Computed values

With ωB97M-V/SMD//B3LYP-D4, we obtain for the third transition state in the aqueous cleavage of the Si-Ge bond of SiH2F-GeH3 (a cluster model of SiGe) by F⁻ (3 further explicit waters, etchant at 1 mol/L, associative path; at this point: Si-Ge breaks) a bond order (Wiberg) of the Si–Ge linkage to the departing fragment of 0.34, an IAO net charge q(Si) of the central atom of 1.34 e and an IAO atomic charge on the departing Ge atom of -0.24 e.
With ωB97M-V/SMD//B3LYP-D4, we obtain for the second transition state in the aqueous oxidation of the Si-Ge bond of SiH2(OH)-Ge(GeH3)3 (a cluster model of SiGe) by HO2⁻ (3 further explicit waters, etchant at 1 mol/L, multistep oxidation; at this point: Ge-O forms, Si-Ge breaks, O-O breaks and H transfer) a bond order (Wiberg) of the Si–Ge linkage to the departing fragment of 0.54, an IAO net charge q(Si) of the central atom of 1.14 e and an IAO atomic charge on the departing Ge atom of -0.20 e.
Calculations on the first intermediate in the aqueous cleavage of the Si-Ge bond of SiH(GeH3)2-GeH3 (a cluster model of SiGe) by water (3 further explicit waters, in pure water, associative path; at this point: adduct) with ωB97M-V/SMD//B3LYP-D4 yield a bond order (Wiberg) of the Si–Ge linkage to the departing fragment of 0.64, an IAO net charge q(Si) of the central atom of 0.51 e, an IAO atomic charge on the departing Ge atom of -0.07 e and a Wiberg bond order (WBO) of the new silicon–oxygen bond of 0.41.
Calculations on the second transition state in the aqueous oxidation of the Si-Ge bond of SiH-Ge at a corner of a ten-atom cage cut from silicon and capped with H, as on a (111) face, with Si elsewhere (a cluster model of SiGe) by HO2⁻ (3 further explicit waters, etchant at 1 mol/L, multistep oxidation; at this point: Ge-O forms, Si-Ge breaks and O-O breaks) with ωB97M-V/SMD//B3LYP-D4 yield a bond order (Wiberg) of the Si–Ge linkage to the departing fragment of 0.35, an IAO net charge q(Si) of the central atom of 0.56 e and an IAO atomic charge on the departing Ge atom of -0.15 e.